At the LAK on r²SCAN geometries level, a Ga atom (with a share of the trapped electrons; neighbours O at 1.91, 1.98, 2.08 and 2.10 Å; nearest metal In at 2.75 Å; 1.63 Å from the defect) at an O vacancy holding one H (charge -1; as H on metal; the missing O was bonded to 1 In and 2 Ga; nearest metals Ga at 1.6 Å, In at 1.7 Å, Ga at 2.1 Å, Ga at 3.2 Å and Ga at 3.8 Å) in amorphous In-Ga oxide (In:Ga = 1:2) (remark: such values missed their lab check; a learned potential made the glass; metals trap two of the electrons, and in HSE06 such forms are almost never as stable as charge +1; the sign means little, as η is near 1) shows a ⁷¹Ga QCC (C_Q) of -14.6 MHz and a quadrupole asymmetry parameter η of 0.80. According to LAK on r²SCAN geometries, a Ga atom (bonded to 5 O; 3.64 Å from the defect) at an O vacancy with one H 2.3 Å away (charge -1; as H on metal; the missing O was bonded to 3 Ga; the metals nearest to the vacant site are Ga at 1.0 Å, Ga at 1.7 Å, Ga at 3.0 Å, Ga at 3.5 Å and Ga at 3.6 Å) in amorphous Ga2O3 (a-Ga2O3) (remark: such values missed their lab check; a learned potential made the glass; metals trap two of the electrons; includes a lasting rearrangement of the glass) has a ⁷¹Ga QCC (C_Q) of -8.9 MHz. According to r2SCAN, a Ga atom (bonded to 4 O; 3.54 Å from the defect) at an O vacancy holding one H (charge -1; as H on metal; the missing O was bonded to 1 In and 2 Ga; nearest metals Ga at 1.7 Å, Ga at 1.8 Å, In at 2.4 Å, Zn at 2.8 Å and Zn at 3.2 Å) in amorphous InGaZnO4 (a-InGaZnO4) (remark: such values missed their lab check; a learned potential made the glass; metals trap two of the electrons, and in HSE06 such forms are almost never as stable as charge +1) has a ⁷¹Ga QCC (C_Q) of -7.8 MHz and a quadrupole asymmetry parameter η of 0.89. At the HSE06 on r²SCAN geometries level, a Ga atom (bonded to 4 O at 1.84 to 1.88 Å) (the lower in coupling of 2 such) in amorphous 2:3:1 indium-gallium-zinc oxide (quenched, defect-free, sample ID 7) (remark: such values missed their lab check; a learned potential made the glass) shows a ⁷¹Ga QCC (C_Q) of -16.3 MHz. At the LAK on r²SCAN geometries level, a Ga atom (bonded to 5 O; 3.77 Å from the defect) at an O vacancy holding two H (charge 0; as two H on metals; the missing O was bonded to 3 Ga; nearest metals Ga at 1.8 Å, Ga at 2.1 Å, Ga at 2.2 Å, Ga at 3.1 Å and Zn at 3.4 Å) in non-crystalline Ga-Zn oxide of metal composition Ga:Zn = 5:1 (remark: such values missed their lab check; a learned potential made the glass) shows a ⁷¹Ga QCC (C_Q) of -20.9 MHz. According to HSE06 on r²SCAN geometries, a Ga atom (bonded to 4 O; 3.42 Å from the defect) at an O vacancy holding one H (charge +1; as H on metal; the missing O was bonded to 2 Ga and 1 Zn; nearest metals Ga at 2.1 Å, Zn at 2.4 Å, Ga at 2.5 Å, Ga at 2.6 Å and Zn at 3.2 Å) in non-crystalline Ga-Zn oxide of metal composition Ga:Zn = 2:1 (remark: such values missed their lab check; a learned potential made the glass) has a ⁷¹Ga QCC (C_Q) of 21.5 MHz. According to r2SCAN, a Ga atom (bonded to 5 O; 3.48 Å from the defect) at interstitial H (charge -1; as H on metal; nearest metals Ga at 1.6 Å, In at 2.1 Å, Ga at 3.0 Å, Ga at 3.0 Å and Ga at 3.3 Å) in non-crystalline In-Ga oxide of metal composition In:Ga = 1:5 (remark: such values missed their lab check; a learned potential made the glass; usually not the lowest form at this charge) has a ⁷¹Ga QCC (C_Q) of -15.4 MHz and a quadrupole asymmetry parameter η of 0.44. At the LAK on r²SCAN geometries level, a Ga atom (bonded to 5 O; 2.64 Å from the defect) at an O vacancy (charge 0; the missing O was bonded to 2 In and 2 Ga; nearest metals Ga at 1.3 Å, In at 1.9 Å, In at 2.2 Å, Ga at 2.6 Å and Ga at 3.6 Å) in non-crystalline In-Ga oxide of metal composition In:Ga = 1:1 (remark: such values missed their lab check; a learned potential made the glass) shows a ⁷¹Ga QCC (C_Q) of 22.8 MHz. According to HSE06 on r²SCAN geometries, a Ga atom (bonded to 4 O; 3.84 Å from the defect) at an O vacancy (charge 0; the missing O was bonded to 1 In and 3 Ga; nearest metals Ga at 1.5 Å, Ga at 2.0 Å, Ga at 2.4 Å, In at 2.5 Å and Ga at 3.2 Å) in amorphous 1:4:1 indium-gallium-zinc oxide (remark: such values missed their lab check; a learned potential made the glass) has a ⁷¹Ga QCC (C_Q) of 14.2 MHz. At the r2SCAN level, a Ga atom (bonded to 4 O; 3.53 Å from the defect) at an O vacancy (charge 0; the missing O was bonded to 2 In and 1 Ga; nearest metals In at 1.6 Å, Ga at 1.6 Å, In at 2.3 Å, In at 3.2 Å and Ga at 3.5 Å) in non-crystalline In-Ga oxide of metal composition In:Ga = 3:1 (remark: such values missed their lab check; a learned potential made the glass; the sign means little, as η is near 1) shows a ⁷¹Ga QCC (C_Q) of 10.5 MHz and a quadrupole asymmetry parameter η of 0.94. At the HSE06 on r²SCAN geometries level, a Ga atom (bonded to 4 O at 1.82 to 1.90 Å) in amorphous In-Ga-Zn oxide (In:Ga:Zn = 1:1:2) (defect-free, quenched sample 8) (remark: such values missed their lab check; a learned potential made the glass) shows a ⁷¹Ga QCC (C_Q) of 10.9 MHz. According to HSE06 on r²SCAN geometries, a Ga atom (bonded to 6 O; to 5 O without the defect; 2.52 Å from the defect) at an O vacancy holding two H (charge +2; as one H on metal and a hydroxyl; the missing O was bonded to 1 In and 2 Ga; nearest metals Ga at 1.8 Å, Ga at 2.0 Å, In at 2.6 Å, In at 3.3 Å and In at 3.3 Å) in non-crystalline In-Ga oxide of metal composition In:Ga = 2:1 (remark: such values missed their lab check; a learned potential made the glass; includes a lasting rearrangement of the glass) has a ⁷¹Ga QCC (C_Q) of 24.8 MHz. According to LAK on r²SCAN geometries, a Ga atom (bonded to 4 O; 3.00 Å from the defect) (the lower in coupling of 2 such) at interstitial H (charge -1; as a hydroxyl; nearest metals Zn at 2.2 Å, Zn at 2.4 Å, Ga at 2.5 Å, Ga at 3.0 Å and Ga at 3.0 Å) in non-crystalline Ga-Zn oxide of metal composition Ga:Zn = 1:1 (remark: such values missed their lab check; a learned potential made the glass; metals trap two of the electrons; includes a lasting rearrangement of the glass) has a ⁷¹Ga QCC (C_Q) of 14.0 MHz. According to HSE06 on r²SCAN geometries, a Ga atom (bonded to 4 O; 3.88 Å from the defect) at an O vacancy (charge +2; the missing O was bonded to 2 In and 2 Zn; nearest metals In at 2.4 Å, In at 2.4 Å, Zn at 2.6 Å, Zn at 3.4 Å and Zn at 3.5 Å) in amorphous 2:1:3 indium-gallium-zinc oxide (remark: such values missed their lab check; a learned potential made the glass; the sign means little, as η is near 1) has a ⁷¹Ga QCC (C_Q) of -14.9 MHz. According to r2SCAN, a Ga atom (bonded to 4 O; 3.16 Å from the defect) at an O vacancy holding one H (charge -1; as H on metal; the missing O was bonded to 2 Ga and 1 Zn; nearest metals Ga at 1.6 Å, Zn at 1.7 Å, Ga at 1.9 Å, Ga at 2.9 Å and Zn at 3.4 Å) in amorphous 1:3:2 indium-gallium-zinc oxide (remark: such values missed their lab check; a learned potential made the glass; it may ionize in a larger cell; metals trap two of the electrons, and in HSE06 such forms are almost never as stable as charge +1) has a ⁷¹Ga QCC (C_Q) of 8.5 MHz and a quadrupole asymmetry parameter η of 0.41. According to r2SCAN, a Ga atom (bonded to 5 O; 3.85 Å from the defect) at an O vacancy holding one H (charge +1; as H on metal; the missing O was bonded to 1 In and 2 Ga; nearest metals Ga at 1.8 Å, Ga at 2.2 Å, In at 3.3 Å, In at 3.4 Å and Ga at 3.5 Å) in amorphous 1:2:1 indium-gallium-zinc oxide (remark: such values missed their lab check; a learned potential made the glass; the sign means little, as η is near 1) has a ⁷¹Ga QCC (C_Q) of 21.8 MHz and a quadrupole asymmetry parameter η of 0.98. At the r2SCAN level, a Ga atom (bonded to 4 O; 3.10 Å from the defect) at an O vacancy (charge +2; the missing O was bonded to 1 Ga and 2 Zn; nearest metals Zn at 1.8 Å, Ga at 1.9 Å, Zn at 2.2 Å, Ga at 3.1 Å and Zn at 3.4 Å) in non-crystalline Ga-Zn oxide of metal composition Ga:Zn = 1:2 (remark: such values missed their lab check; a learned potential made the glass; includes a lasting rearrangement of the glass; the sign means little, as η is near 1) shows a ⁷¹Ga QCC (C_Q) of 15.3 MHz and a quadrupole asymmetry parameter η of 0.98.